Calculated properties

Crystal, Symmetry, Case, Functional, Remark, Anisotropic component (A∥ − A_iso)/2 of the ⁹¹Zr hyperfine tensor [MHz]
monoclinic zirconium oxide, -, "germanium–scandium defect pair (Ge(Zr)–Sc(Zr)), charge 0, spin 1/2, about C1 symmetry, nucleus: Zr with 7 O at 2.04 to 2.32 Å, 3.68 Å from the atom with the most spin", PBEsol on HSE06 geometries, "a lower, rearranged state exists; the isotropic part lacks core polarization", -1.19
HfZrO4, Pc, "C on O's site next to Ti on Hf's site, polar orthorhombic phase, Hf and Zr in alternate (001) planes, charge -1, spin 1/2, on the O site with 2 Hf and 1 Zr at a mean 2.11 Å, about C1 symmetry, nucleus: Zr with 6 O at 2.03 to 2.32 Å and 1 C at 2.27 Å, 2.27 Å from the atom with the most spin", DD-PBE0 on HSE06 geometries, hardly checked against measurements for such a metal; this charge is never the stable one; the isotropic part lacks core polarization, -1.85